First-principles data

isolated slab with 8 metal-atom layers built from bulk P42/nmc HfO₂ in the (100) orientation, orientation given for a 3.6 × 3.6 × 5.2 Å bulk cell, each surface with 1 NH in place of 1 O per 37 Å² / r²SCAN+rVV10 (remark: not checked against measurements; the film left that phase as it relaxed, and what it became depends on the search) / change from the bulk in the spacing between cation layers 1 and 2 (counted from the surface, mean of both faces): -32.6 % / change from the bulk in the spacing between cation layers 2 and 3 (counted from the surface, mean of both faces): 37.0 % / change from the bulk in the spacing between cation layers 3 and 4 (counted from the surface, mean of both faces): -26.0 % / change from the bulk in the spacing between cation layers 4 and 5 (counted from the surface, mean of both faces): 31.8 %
slab model of the monoclinic Hf₀.₅Zr₀.₅O₂ (100) surface (P21/c, free-standing, 6 cation layers), 1×2 slab model, Hf and Zr on alternating atomic planes, nothing adsorbed / r²SCAN+rVV10 (remark: this method missed its lab check) / change from the bulk in the spacing between cation layers 1 and 2 (counted from the surface, mean of both faces): -2.1 % / change from the bulk in the spacing between cation layers 2 and 3 (counted from the surface, mean of both faces): 0.2 % / change from the bulk in the spacing between cation layers 3 and 4 (counted from the surface, mean of both faces): -0.3 %